compound; case; functional; remark; activation energy E_a for diffusion of the defect with charge +2 between 100 and 400 °C [eV]
vacant O site in amorphous InGaZnO4; sample mean; DD-PBE0 + transition-state theory with r2SCAN prefactors; "a learned potential made the glass; not checked against measurements"; 1.40